Task: estimate the WC result for Sn2Ge4SiC (Fmm2, #42) (remark: doubtful: the cell and its end members may not have kept one structure).
Answer: energy of mixing from SnGe2C and SnGe2Si in the Pmm2 structure -14.01 meV/atom